According to HSE06 + spin-orbit coupling, tetragonal Ba<sub>2</sub>AgSbO<sub>6</sub> in I4/m has a undoped Seebeck coefficient with scattering by density of states (900 K) of -733 μV/K.
At the HSE06 + spin-orbit coupling level, monoclinic Ba<sub>3</sub>AsN in C2/m shows a undoped Seebeck coefficient with scattering by density of states (900 K) of 428 μV/K.
At the HSE06 + spin-orbit coupling level, rhombohedral ZnGeAsP in R3m shows a undoped Seebeck coefficient with scattering by density of states (300 K) of -119 μV/K, a undoped Seebeck coefficient with scattering by density of states (600 K) of -93 μV/K and a undoped Seebeck coefficient with scattering by density of states (900 K) of -74 μV/K.
According to HSE06 + spin-orbit coupling, rhombohedral BiScSe<sub>3</sub> in R3m has a undoped Seebeck coefficient with scattering by density of states (900 K) of 17 μV/K.